Within r²SCAN molecular dynamics, the recoil ejection of Pd from the surface of bare Pd(111) (kick along the outward normal to the Pd atom, which has 9 Pd-Pd bonds to the surface and is outermost, 0.79 nm² cell at 0 K, one trajectory after a recoil of 5.729 eV) is found to have a magnetic moment within the Pd's atomic spheres (at 16.53 fs) of 0.31 μB, a magnetic moment within the Pd's atomic spheres (at 34.39 fs) of 0.28 μB, a magnetic moment within the Pd's atomic spheres (at 50.47 fs) of 0.26 μB, a magnetic moment within the Pd's atomic spheres (at 72.13 fs) of 0.24 μB, a magnetic moment within the Pd's atomic spheres (at 97.93 fs) of 0.22 μB and a magnetic moment within the Pd's atomic spheres (at 124.03 fs) of 0.20 μB.
Within PBEsol on r²SCAN geometries, Au diffusion via vacancies in RuSi (Pm-3m) (substitutional on the Ru site, paired with a Ru vacancy, chemical potentials limited by the elemental phases or spontaneous vacancy formation, competing compounds neglected) (remark: the same calculation in r2SCAN missed its lab check; may not be converged with the cell's size; an upper bound; diffusion in real samples may be far faster) is found to have an activation energy of diffusion with equilibrium vacancies (Ru-rich) of 4.91 eV and an activation energy of diffusion with equilibrium vacancies (Si-rich) of 3.99 eV.
the aqueous half-reaction [GeF(OH)<sub>3</sub>(H<sub>2</sub>O)] + 2 H⁺ + 2 e⁻ ⇌ [GeF(OH)(H<sub>2</sub>O)] + 2 H<sub>2</sub>O was studied in r²SCAN-D4/SMD//B3LYP-D4 with 12 explicit outer waters (remark: the method's mean absolute error on like measurements is 0.30 V), where its standard reduction potential vs SHE equals -0.30 V.
Within r²SCAN on HSE06 geometries, Ni on Ti's site in anatase TiO2 (I41/amd) (charge +2, spin 1, about C2 symmetry, nucleus: Ti with 6 O at 1.81 to 2.16 Å, 2.16 Å from the atom with the most spin, mean of 2 alike) (remark: a lower, rearranged state exists) is found to have a net spin on the atom (in its Voronoi cell) of -0.016 electrons.